Computed values

clean Cu(110) surface, surface Cu atom (bonded to 7 Cu, and to N of the adsorbate; 0.1 Å above the adsorbate-free surface's top heavy atom; one of 2 alike) beside the adsorbed product of the step SiMe3(NMe2) → SiMe3* + NMe2*, θ = 0.93 nm⁻² by r2SCAN on r2SCAN+rVV10 geometries (remark: the product may have lower forms) => Bader atomic charge q(Cu) in the electronic ground state 0.23 e, Cu Bader charge (core-hole state, incl. hole charge) 0.70 e
adsorbate-free amorphous HfO2, etch step SF6(g) → F (on 1 Hf) + SF5 (on 1 Hf and 1 O) (SF6 breaking its S-F bond), 1.19 nm² surface cell by r2SCAN+rVV10 (remark: not checked against measurements; one patch of a glass that a learned potential made) => binding energy of the reactant on the surface before reaction (negative if bound) -0.57 eV, ΔE from the separated reactants to the product -2.06 eV, reaction energy of the same dissociation from separated reactants to the lowest-energy product found (bonding may differ from the equation) -2.31 eV
substitutional As on the Se site in a freestanding pentagonal PdSe2 monolayer by HSE06 (remark: a charge is only barely stable; such values missed their lab check) => (0/+) charge transition level above the VBM 0.05 eV, (0/+) charge transition level below the CBM 2.17 eV, (+1/0) charge transition level relative to the vacuum level -5.93 eV
Me3Si-N(CH3)2 on the bare TiC(100) surface, non-dissociative adsorption, θ = 0.82 nm⁻² by r2SCAN+rVV10 (remark: this method missed its lab check) => energy of adsorption, negative when adsorption is favorable -1.09 eV